optB88-vdW gives AlB₇N₈ (P6̄m2, #187) an effective mass of electrons of 0.69 m0.